Ga4TeSe3 in P3m1, no. 156, external pressure of 4 GPa / PBE+D3(BJ) / V/N 23.5 A^3/atom
V2LiNaO4 in P-3m1, no. 164 / DFT-LDA / hole effective mass mh* harmonically averaged over directions 0.910 m_0